First-principles data

When an O atom (bonded to 2 In, 1 Ga and 1 Zn; to 1 In, 1 Ga and 1 Zn without the defect; 3.01 Å from the defect) at an O vacancy holding one H (charge -1; as H on metal; the missing O was bonded to 1 In, 1 Ga and 2 Zn; nearest metals Zn at 1.8 Å, Zn at 1.9 Å, Ga at 2.1 Å, In at 2.4 Å and In at 3.4 Å) in amorphous 2:3:1 indium-gallium-zinc oxide is calculated with HSE06 on r2SCAN geometries (remark: such values missed their lab check; a learned potential made the glass; metals trap two of the electrons, and in HSE06 such forms are almost never as stable as charge +1; the sign means little, as η is near 1), the ¹⁷O quadrupolar coupling constant C_Q is 3.75 MHz.
When an O atom (in O2Ru; bonded to Ru, and to Si of the surface) of reacted RuO4 (split into ClO2Ru (with Cl from the slab, on Si) and 2 × O (on Si)) on Si(111) surface with each outermost Si atom capped by one Cl atom (at a coverage of 0.87/nm²) is calculated with HSE06 ΔSCF on r2SCAN+rVV10 geometries (remark: its lab check passed, but had no case like this; other products may be lower; less sure, as electrons probably drifted into a level that the hole pulls down), the O 1s core-level binding energy (CLBE, from the surface's pre-adsorption vacuum level, aligned to one measured peak) is 536.56 eV.
When HCO on Ru(0001) with 1.9 chd nm⁻² preadsorbed (1.59 nm² cell, chd: 1,3-cyclohexadiene) is calculated with rev-vdW-DF2 (remark: this method missed its lab check on clean surfaces; an adsorbed state may be short-lived), the energy of formation from CH4(g), H2O(g) and H2(g) is 1.14 eV.
We ran PBEsol ΔSCF on r2SCAN+rVV10 geometries on an N atom (in a molecule with no bond to the surface; bonded to C and W; one of 2 alike) of intact adsorbed W(NtBu)2(NMe2)2 on hydroxylated α-Al2O3 (0001) facet with bridge-bonded OH at a surface concentration of 15.3/nm² (at a coverage of 0.73/nm²) (remark: not checked against measurements) and found that its core-level N 1s binding-energy shift (relative to N bonded to C and W in gaseous W(NtBu)2(NMe2)2) is -0.66 eV.
We ran hybrid DFT (HSE06) on Mg_i in Al8SbAs7 (space group F-43m, no. 216) (atomically ordered alloy) (remark: a lower state may be missing; the guest may have taken a host atom's site; this method missed its lab check) and found that its charge-state transition level (2+/0) referenced to the VBM is 1.36 eV and its charge-state transition level (2+/0) under the CBM is 0.30 eV.
We ran hybrid DFT (HSE06) on C migration by the vacancy mechanism in wurtzite BeO (space group P63mc) (path: the lowest for long-range travel within one plane, on O's site, paired with a vacancy of O, charge -2) (remark: not checked against measurements) and found that its migration energy ΔE_m is 5.37 eV.
We ran optB86b-vdW on r2SCAN geometries on Cd on P's site in MoP (space group P-6m2) (rich limits set by the pure elements or spontaneous vacancies, ignoring other compounds) (remark: not checked against measurements) and found that its solution energy of Cd under Mo-rich conditions, relative to bulk Cd is 2.45 eV and its solution energy of Cd under P-rich conditions, relative to bulk Cd is 3.83 eV.
When an ordered monolayer of the phosphonic acid C11H23O3P (R-PO(OH)2 → RPO3H* + H*, R = undec-10-enyl, H* on a surface anion) on bare (101)-oriented anatase TiO2 substrate (grafting density 5.17 molecules/nm², 2 per simulation cell) is calculated with optB88-vdW on rev-vdW-DF2 geometries (remark: this kind of calculation missed its lab check; such changes were mostly too negative; protons moved, so the layer isn't quite the equation's product), the ΔΦ (vacuum level shift, no band bending) is -1.17 eV.
We ran RPBE//r2SCAN+rVV10 on the etch reaction CuCl(s) + 2 PEt3(g) → CuCl(PEt3)2(g) of bulk CuCl (space group F-43m) (remark: only r2SCAN+rVV10 has a lab check's verdict) and found that its energy change of the overall reaction per etched atom is -1.19 eV.
When an O atom (bonded to 2 Ga and 1 Zn; 3.44 Å from the defect) at interstitial H (charge -1; as a hydroxyl; nearest metals Ga at 2.4 Å, Zn at 2.5 Å, Zn at 2.6 Å, Zn at 2.6 Å and Ga at 2.7 Å) in a-Ga-Zn-O (cation ratio Ga:Zn = 2:1) is calculated with DFT (r2SCAN) (remark: such values missed their lab check; a learned potential made the glass; metals trap two of the electrons; includes a lasting rearrangement of the glass), the ¹⁷O quadrupolar coupling constant C_Q is 5.27 MHz and the electric-field-gradient (EFG) asymmetry η is 0.58.
We ran ωB97M-V/SMD//B3LYP-D4 on the intermediate in the aqueous cleavage of the Si-H bond of SiH2(SiH3)-H (a cluster model of silicon) by HF2⁻ with NH4⁺ (3 further explicit waters, etchant at 1 mol/L, its parts already together, associative path; at this point: adduct) and found that its Si-H Wiberg bond order (bond to the leaving group) is 0.91, its IAO net charge q(Si) of the central atom is 0.62 e, its IAO atomic charge on the departing H atom is -0.19 e and its bond order (Wiberg) of the new Si–F linkage is 0.26.
We ran DD-PBE0 on HSE06 geometries on Ru_Ga in GaN (gallium(III) nitride) (charge -1, spin 2, about Cs symmetry, nucleus: N with 3 Ga at 1.90 Å and 1 Ru at 2.13 Å, 2.13 Å from the atom with the most spin) (remark: the ground state is unsure) and found that its isotropic ¹⁴N hfcc is 3.87 MHz, its dipolar hyperfine coupling T of ¹⁴N (A∥ = A_iso + 2T) is 0.67 MHz, its ¹⁴N quadrupole coupling constant e²qQ/h is -0.95 MHz and its Voronoi spin population of the atom is 0.161 electrons.
We ran LC-ωPBE-D3(BJ)/SMD//B3LYP-D4 on the cleavage of the Si–N bond by aqueous F⁻ in the SiF3-NHSi(CH3)3 cluster model of SiCN (associative pathway, 3 additional explicit waters, etchant concentration 1 mol/L) (remark: this method missed its lab check; ωB97M-V's Si-N barriers are far below those from measured etch rates) and found that its ΔG‡(25 °C, largest rise from reactants or any earlier minimum) is 42.1 kJ/mol and its log10 of the Eyring rate constant per bond (s⁻¹) at 25 °C and 1 M etchant is 5.4.
When amorphous Ta3N5 with one added Zn atom (charge q = +2, E_F − E_VBM = E_g/2, mean of the per-cell minimum-energy sites) is calculated with HSE06 on r2SCAN geometries (remark: not checked against measurements; a learned potential made the glass), the solution energy relative to an isolated Zn atom is -3.04 eV.
When the dissociation of adsorbed CH3CH2I into adsorbed CH3CHI and H on W(110) is calculated with harmonic transition-state theory on rev-vdW-DF2 (remark: this method missed its lab check on barriers; the path may rise further; only an estimate, as no saddle converged; a reactant or product has no intact minimum; further bonds break past the saddle), the log10(k_f/s⁻¹) at 200 °C is 10.9, the log10(k_f/s⁻¹) at 300 °C is 11.0, the log10(k_f/s⁻¹) at 400 °C is 11.2 and the log10 of the reactive uptake coefficient per gas-surface collision at T = 300 °C is 0.0.
We ran r2SCAN+rVV10 on the band of the C-O stretch of CO bonded to three Ir (one mode per cell) at the reacting site after the step CoCp(CO)2 → Co(C5H5)(CO)* + CO* on bare Ir(111) (1.0 nm² cell) (remark: the product may have lower forms) and found that its ⟨d⟩ of the stretching bonds is 1.194 Å and its longitudinal interatomic force constant (Cartesian IFC) of the bond is 71.3 eV/Å².